formula & symmetry & system & method & remark & result \\
\hline
trigonal CsNaPH & P3m1, trigonal & Ca-for-Na substitution (Ca_Na), 1 in 9 & DD-r2SCANH & - & theoretical widest DOS gap near the Fermi level EF 1.227 eV; theoretical electronic gap between occupied and empty levels 1.020 eV; total spin moment ms of the cell 1 μ_B \\
trigonal ordered Hf0.25Zr0.75S1.75Se0.25 & P3m1, trigonal & La-for-Zr substitution (La_Zr) (site 1 of 3), 1 in 9 & r2SCAN+D3(BJ) & - & energy of substitution 0.92 eV \\
tetragonal TiCu2Al & P4mm, tetragonal & Hf-for-Ti substitution (Hf_Ti) (site 2 of 3), 1 in 12 & DFT-r2SCAN & - & energy of substitution 0.13 eV \\
KCd4As3 & R-3m & neutral K vacancy, 32-atom cell, from the pure elements & DFT-HSE06 & doubtful: it includes the strain energy of another functional's geometry & ΔEf 2.36 eV \\
MgF2 & Pbcn & (010) surface, 8.3 Å film & DFT-HSE06 & - & mean nearest-neighbor separation 1.923 Å; height difference between the highest and lowest nuclei in the film 7.090 Å; smallest interatomic separation 1.889 Å \\
tetragonal NaAgZnSnS4 & I-4, tetragonal & - & DFT (LDA) & - & excess enthalpy over a mechanical mixture of I-42m Ag2ZnSnS4 and I-42m Na2ZnSnS4 0.918 meV atom⁻¹; modulus of rigidity (Hill average) 14.97 GPa; E_Hill 41.24 GPa; highest phonon frequency at q = 0 for the cell used in the calculation 345.2 cm⁻¹; isotropic Poisson ratio (VRH) 0.377; vL (polycrystal) 4.338 km s⁻¹ \\
CoAgCu2 & R3m & - & DFT-r2SCAN & - & net magnetization 0.48 μB per atom \\
orthorhombic WP2 & Cmc21, orthorhombic & Ca-for-W substitution (Ca_W), 1 in 12 & DFT-r2SCAN & - & lattice parameter along the a axis 3.223 Å; cell length b 11.28 Å; lattice parameter c 5.011 Å; ⟨dNN⟩ (dopant site, 7-fold coordination) 2.661 Å; atomic volume change ΔΩ/Ω0 2.664 % \\